alpha-As2Te3 (space group C2/m), interstitial Si / r2SCAN+rVV10 with HSE06 band edges (remark: a lower state may be missing; the guest may have taken a host atom's site; spin-orbit coupling matters here, and is left out; this method missed its lab check) / (0/2+) charge transition level above the VBM 0.49 eV / (0/2+) charge transition level below the CBM 0.27 eV
InAs (indium arsenide), Ge substitutional on In, charge state +1, free-carrier scattering neglected / PBEsol (partly with r2SCAN force constants) + T-matrix and Boltzmann transport (remark: the same calculation in r2SCAN missed its lab check on dopants that give free carriers; the defect's scattering is probably a little low; the host's gap nearly or wholly closes in this functional) / critical defect concentration for a 10% drop in κ_L at 300 K 3.3e+19 cm^-3 / critical defect concentration for a 50% drop in κ_L at 300 K 7.6e+20 cm^-3